We ran ωB97M-V/C-PCM//B3LYP-D4 on aqueous Si-Ge scission with HF2⁻ as the etching species (SiF3-GeH3 cluster for SiGe) (3 added explicit waters, c(etchant) = 1 mol/L, along the associative path) (remark: this method missed its lab check) and found that its Gibbs energy of the reactant complex relative to the separated reactants (25 °C) is 22.3 kJ/mol, its Gibbs energy of the first transition state relative to the separated reactants (Si-F forms, 25 °C) is 24.9 kJ/mol, its Gibbs energy of the first intermediate relative to the separated reactants (adduct, 25 °C) is -12.3 kJ/mol, its Gibbs energy of the second transition state relative to the separated reactants (Si-F forms and H transfer, 25 °C) is 3.1 kJ/mol, its Gibbs energy of the second intermediate relative to the separated reactants (adduct, 25 °C) is -6.8 kJ/mol and its Gibbs energy of the third transition state relative to the separated reactants (Si-Ge breaks, 25 °C) is 33.4 kJ/mol.

When the gas-phase reaction BH2(SiH3) → BH(SiH3) + H is calculated with a collision-limit estimate on ωB97M-V//PBE0-D3(BJ) (remark: not checked against measurements), the log10 of an upper bound on the high-pressure rate constant in s⁻¹ (200 °C) is -30.4, the log10 of an upper bound on the high-pressure rate constant in s⁻¹ (300 °C) is -22.1 and the log10 of an upper bound on the high-pressure rate constant in s⁻¹ (400 °C) is -16.3.

We ran r2SCAN ΔSCF on r2SCAN+rVV10 geometries on a C atom (in C3H7Si; bonded to 2 H and 2 C) of reacted Si(nPr)Cl3 (split into C3H7Si (on W) and 3 × Cl (on W)) on bare W(110) slab (surface coverage 0.88 nm⁻²) (remark: not checked against measurements; other products may be lower; a charge-transfer final state, so the main line may lie higher) and found that its core-level C 1s binding-energy shift (relative to C bonded to 2 H and 2 C in gaseous Si(nPr)Cl3, after adding the adsorbate-free surface's work function) is -1.28 eV and its final-state (screening) part of the C 1s shift (relative to C bonded to 2 H and 2 C in gaseous Si(nPr)Cl3, after adding the adsorbate-free surface's work function) is -1.64 eV.

We ran HSE06 on Zr on Al's site in ScAl7N8 [Cm] (an ordered alloy, on the 2a site with 4 N neighbours at a mean 1.91 Å) (remark: this method missed its lab check on levels) and found that its emission width at 300 K (hole capture at charge 0) is 0.62 eV.

We ran HSE06 on self-trapped holes (a peroxide at charge +2) in amorphous In-Zn oxide (In:Zn = 1:1) (on atoms within a few Å of an O site at the top of the valence band, originally bonded to Zn at 1.90 Å, Zn at 1.92 Å, In at 2.13 Å) (remark: a learned potential made the glass; not checked against measurements, and a related check on crystals missed; a single hole may be bound too weakly; one site in one model) and found that its transition level below conduction band (+1/0) is 1.65 eV and its transition level above valence band (+1/0) is 0.29 eV.

We ran PBE0-D3(BJ)//ωB97X-D3(BJ) on the gas-phase dissociative ionization e⁻ + MoCp2Me2 → MoCpMe2 + Cp⁺ + 2 e⁻ (remark: not checked against measurements; a ground state's spin is unsure) and found that its thermochemical threshold energy at 0 K is 11.76 eV.

When the gas-phase dissociation InMe2(SH)⁺ → InMe2⁺ + SH is calculated with ωB97M-V//ωB97X-D3(BJ) (remark: not checked against measurements), the dissociation energy at 0 K is 0.64 eV.

When the ligand transfer F* + GeCl4 → Cl* + GeFCl3, which hands Cl to a top Si atom (originally bonded to 3 O and 1 F) on SiO2(101) (α-cristobalite) with 4.9 F nm⁻² (surface unit cell of 1.63 nm²) is calculated with r2SCAN+rVV10, the Cl-Si distance at the transition state (a bond that the reaction forms) is 2.20 Å, the Ge-F distance at the transition state (a bond that the reaction forms) is 1.96 Å, the Ge-Cl distance at the transition state (a bond that the reaction breaks) is 2.43 Å, the F-Si distance at the transition state (a bond that the reaction breaks) is 1.96 Å and the lower bound on the transition state's imaginary frequency is 100 cm-1.